α-LiAlSi2O6: theory against experiment

Formation energy: expt.: -3053.5 kJ/mol, or -3.1647 eV/atom (formation enthalpy, α-spodumene, 298.15 K); -730.1 kcal/mol, or -3.166 eV/atom (formation enthalpy, α spodumene, 298 K) | calculated: r2SCANh -3.059 eV/atom; r2SCAN+D4 -3.071 eV/atom; HSE06 -2.901 eV/atom; r²SCAN -3.029 eV/atom; vdW-DF-cx -2.882 eV/atom; LDA -3.139 eV/atom; PBE0 -2.911 eV/atom; the RPA on formation and cohesion (on PBEsol's orbitals) -3.03 eV/atom; PBE -2.758 eV/atom; PBE+D3 -2.834 eV/atom; PBEsol -2.855 eV/atom; optB86b-vdW -2.93 eV/atom; SevenNet-l3i5 (machine-learned potential) -2.779 eV/atom; rev-vdW-DF2 -2.923 eV/atom
Lattice thermal conductivity at 300 K: expt.: 5.65 W/(m K) (thermal conductivity, spodumene, 298 K, natural) | calculated: r²SCAN 4.7 W/(m K); Boltzmann equation in r2SCAN 4.66 W/(m K)
Poisson's ratio: expt.: 0.26 (spodumene, isotropic Voigt-Reuss-Hill average from single-crystal elastic constants) | calculated: PBEsol 0.261; optB86b-vdW 0.26; LDA 0.268; MS2 0.26; PBE+D3 0.261; PBE0 0.259; vdW-DF-cx 0.258; AM05 0.257; vdW-DF3-opt2 0.262; HSE06 0.259; RPBE 0.256; r²SCAN 0.257; PBE 0.26; revPBE+D3 0.256
Shear modulus: expt.: 72 GPa (spodumene, single crystal, 298 K, isotropic average) | calculated: LDA 81.8 GPa; r²SCAN 85 GPa; AM05 77.6 GPa; HSE06 82.7 GPa; PBE 74 GPa; r2SCAN+rVV10 87 GPa; HSE06+D3 87.3 GPa; rev-vdW-DF2 79 GPa; revPBE+D3 81 GPa; PBEsol 78.5 GPa; r2SCAN+D4 86.8 GPa; PBE0 82.9 GPa; r2SCANh 87.1 GPa; r2SCAN+D3 87.4 GPa
Density: expt.: 3.2 g/cm³ (α-spodumene); 3.1 g/cm³ (alpha spodumene) | calculated: HSE06 3.167 g/cm³; PBE 3.07 g/cm³; r²SCAN 3.17 g/cm³; PBEsol 3.149 g/cm³
Static dielectric constant: expt.: 6.4 (spodumene, ceramic, at 1 MHz); 8.4 (spodumene) | calculated: HSE06 10.2